Computed values

Calculations on the (010) surface of ScRh6Ga5 [Cmmm] (12.8 Å film) with MS0 yield a work function Φ of 4.93 eV.

Calculations on the (010) surface of Ba2SnBi2 [Immm] (11.1 Å film) with DFT (r2SCAN) yield a work function Φ of 3.62 eV.